crystal & space group & case & functional & result \\
\hline
zinc metagermanate ilmenite & - & strained +1.5% in shear between [1-100] and [0001] & DFT-r2SCAN & E(ε) − E(0) 0.217 meV/atom; shear stress component 0.443 GPa \\
CdHg$_5$S$_2$Se$_4$ & P1 & - & DFT-r2SCAN & theoretical energy band gap 0.00 eV \\
Ga$_5$AlP$_2$As$_4$ & Pmm2 & - & DFT-r2SCAN & directionally averaged hole effective mass (harmonic mean) 0.183 m₀ \\
PuZn$_2$ & Fd-3m & - & DFT-r2SCAN & net magnetic moment μ 1.82 μB/atom \\